{"formula": "W6Ta", "sg": "R-3m, #166", "xc": "PBEsol", "average DOS within approximately ±0.2 eV of the Fermi level [states/eV per atom]": 0.394, "arithmetic mean of the Voigt and Reuss shear moduli [GPa]": 148.3, "Hill Young's modulus EH [GPa]": 383.2, "elastic constant C11 [GPa]": 499.2, "elastic constant C12 [GPa]": 204.5, "elastic constant C13 [GPa]": 216.7}
{"formula": "Mg2GaSi", "sg": "Amm2", "case": "-0.75% uniaxial strain along [100]", "xc": "TM", "average DOS within approximately ±0.2 eV of the Fermi level [states/eV per atom]": 0.217, "mean Fermi speed [10⁵ m/s]": 8.366, "elastic strain energy [meV/atom]": 0.417, "uniaxial tensile stress (negative in compression) [GPa]": -0.934}
{"formula": "CuAl2Ta", "sg": "P4/mmm, #123", "xc": "PBEsol", "average DOS within approximately ±0.2 eV of the Fermi level [states/eV per atom]": 0.259, "mean Fermi speed [10⁵ m/s]": 6.501, "arithmetic mean of the Voigt and Reuss shear moduli [GPa]": 93.70, "Hill Young's modulus EH [GPa]": 233.7, "elastic constant C11 [GPa]": 257.9, "elastic constant C12 [GPa]": 106.7}
{"formula": "In2Cu5Au", "sg": "I4/mmm, #139", "xc": "r2SCAN", "average DOS within approximately ±0.2 eV of the Fermi level [states/eV per atom]": 0.272}
{"formula": "Al3Mo4", "sg": "P6/mmm, #191", "xc": "PBEsol", "average DOS within approximately ±0.2 eV of the Fermi level [states/eV per atom]": 0.561, "arithmetic mean of the Voigt and Reuss shear moduli [GPa]": 104.2, "Hill Young's modulus EH [GPa]": 267.4, "elastic constant C11 [GPa]": 344.4, "elastic constant C12 [GPa]": 130.0, "elastic constant C13 [GPa]": 114.8}
{"formula": "NiPt7", "sg": "Fm-3m, #225", "xc": "LDA", "average DOS within approximately ±0.2 eV of the Fermi level [states/eV per atom]": 1.763, "spin polarization ratio near the Fermi energy [%]": -24.91, "largest single-site spin moment (m_max) [μ_B]": 0.863}
{"formula": "VNi", "sg": "P21/m", "case": "+0.8% uniaxial strain along [010]", "xc": "OFR2", "average DOS within approximately ±0.2 eV of the Fermi level [states/eV per atom]": 1.215, "mean Fermi speed [10⁵ m/s]": 2.497, "elastic strain energy [meV/atom]": 0.810, "uniaxial tensile stress (negative in compression) [GPa]": 2.498}
{"formula": "PdPtNiHf", "sg": "Pmmm, #47", "case": "on the lattice of HfRhPtPd", "xc": "LDA", "average DOS within approximately ±0.2 eV of the Fermi level [states/eV per atom]": 0.252, "mean Fermi speed [10⁵ m/s]": 2.743, "largest single-site spin moment (m_max) [μ_B]": 0.000}
{"formula": "Zr8MgAl", "sg": "P4/m", "xc": "r2SCAN", "average DOS within approximately ±0.2 eV of the Fermi level [states/eV per atom]": 0.953}
{"formula": "Cu2PtZr", "sg": "P4/mmm, #123", "xc": "SCAN", "average DOS within approximately ±0.2 eV of the Fermi level [states/eV per atom]": 0.965}
{"formula": "Cu2RhMg", "sg": "I-4m2, #119", "xc": "mTASK", "average DOS within approximately ±0.2 eV of the Fermi level [states/eV per atom]": 0.387, "mean Fermi speed [10⁵ m/s]": 6.016}
{"formula": "Mg4CuSi", "sg": "I422", "xc": "N12", "average DOS within approximately ±0.2 eV of the Fermi level [states/eV per atom]": 0.349}
{"formula": "PdCu6Zn", "sg": "P4/mmm", "xc": "vdW-DF3-opt1", "average DOS within approximately ±0.2 eV of the Fermi level [states/eV per atom]": 0.300}
{"formula": "VW3", "sg": "Cmcm, #63", "xc": "MVS", "average DOS within approximately ±0.2 eV of the Fermi level [states/eV per atom]": 0.351}
{"formula": "PtCu2Al2", "sg": "P3m1", "xc": "AM05", "average DOS within approximately ±0.2 eV of the Fermi level [states/eV per atom]": 0.319}
{"formula": "SbTe", "sg": "I4/mmm", "xc": "r²SCAN-L", "average DOS within approximately ±0.2 eV of the Fermi level [states/eV per atom]": 0.370, "mean Fermi speed [10⁵ m/s]": 11.59}
{"formula": "VClBr3", "sg": "Pmn2_1, #31", "case": "at 1 GPa", "xc": "rVV10", "average DOS within approximately ±0.2 eV of the Fermi level [states/eV per atom]": 0.895, "spin polarization ratio near the Fermi energy [%]": 100, "largest single-site spin moment (m_max) [μ_B]": 0.933}
{"formula": "Lu5In", "sg": "P4/mmm", "case": "on the lattice of Y5In", "xc": "HISS", "average DOS within approximately ±0.2 eV of the Fermi level [states/eV per atom]": 1.145}
{"formula": "Zn2Mo", "sg": "R-3m, #166", "case": "on the lattice of MoPd2", "xc": "r2SCAN", "average DOS within approximately ±0.2 eV of the Fermi level [states/eV per atom]": 0.499, "mean Fermi speed [10⁵ m/s]": 5.081, "intraband plasma frequency ωp (isotropic average) [eV]": 5.105, "intraband plasma energy for polarisation parallel to the basal plane [eV]": 5.493, "free-carrier plasma energy in the c direction [eV]": 4.224, "directionally averaged resistivity–mean free path product [10⁻¹⁶ Ω m²]": 10.80}
{"formula": "ordered LaGa0.5Al0.5", "sg": "R3m, #160", "xc": "HSE06+D3(BJ)", "average DOS within approximately ±0.2 eV of the Fermi level [states/eV per atom]": 0.538, "mean Fermi speed [10⁵ m/s]": 4.547}
{"formula": "WTa4", "sg": "R-3m, #166", "case": "-4.5% uniaxial strain along [11-20]", "xc": "HSE06", "average DOS within approximately ±0.2 eV of the Fermi level [states/eV per atom]": 0.835, "elastic strain energy [meV/atom]": 24.06, "uniaxial tensile stress (negative in compression) [GPa]": -7.970}
{"formula": "Li2ScSb", "sg": "P4/mmm, #123", "case": "on the lattice of ScAg2Sb", "xc": "OFR2", "average DOS within approximately ±0.2 eV of the Fermi level [states/eV per atom]": 0.300, "mean Fermi speed [10⁵ m/s]": 4.063}
{"formula": "Mg2PbGeBi4", "sg": "I-4, #82", "xc": "BLYP", "average DOS within approximately ±0.2 eV of the Fermi level [states/eV per atom]": 0.152}
{"formula": "Ge3Si2C", "sg": "I-4m2", "case": "+1% biaxial strain in the (001) plane", "xc": "PBEsol+D3(BJ)", "average DOS within approximately ±0.2 eV of the Fermi level [states/eV per atom]": 0.047}
{"formula": "Nb3Au", "sg": "Pm-3n", "case": "+0.5% biaxial strain in the (110) plane", "xc": "PBEsol", "average DOS within approximately ±0.2 eV of the Fermi level [states/eV per atom]": 1.396, "elastic strain energy [meV/atom]": 0.792, "mean in-plane normal stress in the tension-positive convention [GPa]": 1.399}
{"formula": "ordered ScTe0.5S0.5", "sg": "R-3m, #166", "case": "on the lattice of Y2TeS", "xc": "HSE06", "average DOS within approximately ±0.2 eV of the Fermi level [states/eV per atom]": 0.329, "mean Fermi speed [10⁵ m/s]": 2.646}
{"formula": "CoGa2", "sg": "P4/mmm", "case": "+1% biaxial strain in the (110) plane", "xc": "HSE06", "average DOS within approximately ±0.2 eV of the Fermi level [states/eV per atom]": 0.404, "mean Fermi speed [10⁵ m/s]": 7.078}
{"formula": "ordered Ba0.5Sr0.5PdP", "sg": "P-3m1, #164", "xc": "LDA", "average DOS within approximately ±0.2 eV of the Fermi level [states/eV per atom]": 0.637}
{"formula": "Mg5PdSn", "sg": "P4/mmm", "xc": "HSE06", "average DOS within approximately ±0.2 eV of the Fermi level [states/eV per atom]": 0.253}
{"formula": "Zn3LiPt2Zr3", "sg": "P-62m, #189", "xc": "r²SCAN+SOC", "average DOS within approximately ±0.2 eV of the Fermi level [states/eV per atom]": 0.521}
{"formula": "WCo8", "sg": "I4/mmm", "xc": "HSE06", "average DOS within approximately ±0.2 eV of the Fermi level [states/eV per atom]": 0.370, "spin polarization ratio near the Fermi energy [%]": 7.64, "largest single-site spin moment (m_max) [μ_B]": 2.148}
{"formula": "Ag2Te2Se", "sg": "C2/m, #12", "case": "+1.2% shear strain between [100] and [010]", "xc": "r2SCAN", "average DOS within approximately ±0.2 eV of the Fermi level [states/eV per atom]": 0.535, "elastic strain energy [meV/atom]": 0.040, "shear stress [GPa]": 0.051}